Simulation summary

Crystal; Symmetry; Theory; Result
BaMgTe₂; I4̄2d; HSEsol; energy above the convex hull of competing phases 116 meV/atom
TlCrVCl₆; C2/m; r²SCAN+U; energy above the convex hull of competing phases 36 meV/atom
Tl₃AuTeO₅; P1̄; r²SCAN+rVV10; energy above the convex hull of competing phases 48 meV/atom
NaCuO2; Cmcm; r²SCAN+rVV10; energy above the convex hull of competing phases 21 meV/atom
K₂Zn₃Te₄; P4₂/nnm; r²SCAN+rVV10; energy above the convex hull of competing phases 36 meV/atom
LiNdO2; Pmmn; DFT (r2SCAN); energy above the convex hull of competing phases 31 meV/atom
CsBa2InPa2O9; P-3m1; DFT (r2SCAN); energy above the convex hull of competing phases 11 meV/atom
Na₂Li₃AuS₃; C2/m; DFT (r2SCAN); energy above the convex hull of competing phases 40 meV/atom
Na₂CuMnCl₆; P2₁/c; r²SCAN+rVV10; energy above the convex hull of competing phases 13 meV/atom
IrO₂F₂; I4₁md; DFT (r2SCAN); energy above the convex hull of competing phases 230 meV/atom
Mn₂O(SO₄); I4₁/amd; r²SCAN+U; energy above the convex hull of competing phases 56 meV/atom
Ir5In12; P4/mmm; DFT (r2SCAN); energy above the convex hull of competing phases 24 meV/atom
Na₆BiH₂Br; Fm3̄m; r²SCAN+rVV10; energy above the convex hull of competing phases 30 meV/atom
LiCrTcO4; P21; r²SCAN+U; energy above the convex hull of competing phases 44 meV/atom
Zr₃Rh₄Ge₄; Immm; DFT (r2SCAN); "energy above the convex hull of competing phases 25 meV/atom; DOS(EF) 0.52 per eV per atom"
NiMnF₄; I4₁md; DFT (r2SCAN); energy above the convex hull of competing phases 5 meV/atom
CrNbVO6; P42nm; DFT (r2SCAN); energy above the convex hull of competing phases 9 meV/atom
KY₂FeS₅; P3m1; DFT (r2SCAN); energy above the convex hull of competing phases 72 meV/atom
La₄Cr₃Ru₃O₁₈; P3̄; DFT (r2SCAN); energy above the convex hull of competing phases 56 meV/atom
CoOsTaO₆; P4₂nm; DFT (r2SCAN); energy above the convex hull of competing phases 32 meV/atom
MnTe; Pnma; r²SCAN+rVV10; energy above the convex hull of competing phases 45 meV/atom
ScIrSi; P6̄2m; DFT (r2SCAN); "energy above the convex hull of competing phases 50 meV/atom; DOS(EF) 0.26 per eV per atom"
CaFeSiO₅; C2/c; DFT (r2SCAN); energy above the convex hull of competing phases 21 meV/atom
Rb2O; P21/c; r²SCAN+rVV10; energy above the convex hull of competing phases 25 meV/atom